Si: silicon with 2 O and 2 P added, and 2 Si removed, in charge state +1, structure aa85f3
functional: r²SCAN
energy difference ΔE with respect to the starting configuration: -0.26 eV